First-principles data

Calculations on the (001) surface of Ba6Ga2O (P21/c) (ending in half a plane of O over 2 Ba) with DFT (r2SCAN) yield a surface energy per unit area of 0.4 J m⁻².

Calculations on Se on Hg's site in HgZn3Se4 (Pmn21) with r²SCAN+rVV10 with HSE06 band edges (remark: further charges may be stable) yield a (0/+) defect level above the top of the valence band of 0.29 eV, a (0/+) defect level below the bottom of the conduction band of 1.40 eV, a (2−/0) defect level above the top of the valence band of 1.44 eV and a (2−/0) defect level below the bottom of the conduction band of 0.25 eV.